DFT results

r2SCAN predicts that a Ga atom (bonded to 4 O; 3.80 Å from the defect) at interstitial H (charge +1; as a hydroxyl; nearest metals Zn at 2.3 Å, Zn at 2.4 Å, Zn at 2.4 Å, Zn at 2.6 Å and Ga at 3.6 Å) in amorphous GaZnO_x (Ga/Zn = 1/1) (remark: such values missed their lab check; a learned potential made the glass; the sign means little, as η is near 1) has a quadrupole interaction constant C_Q of the ⁷¹Ga nucleus of 12.9 MHz and an electric field gradient asymmetry parameter of 0.96.

HSE06 on r²SCAN geometries gives a Ga atom (bonded to 4 O; 3.72 Å from the defect) at an O vacancy (charge 0; the missing O was bonded to 2 In and 1 Ga; nearest metals Ga at 1.4 Å, In at 2.1 Å, In at 2.5 Å, Ga at 2.9 Å and Ga at 3.3 Å) in amorphous InGaO_x (In/Ga = 1/2) (remark: such values missed their lab check; a learned potential made the glass) a quadrupole interaction constant C_Q of the ⁷¹Ga nucleus of 10.4 MHz.